{"compound": "orthorhombic dicalcium silicide", "space_group": "Pnma", "system": "element: H", "method": "DFT-r2SCAN", "computed E_g after H filling [eV]": 0.18}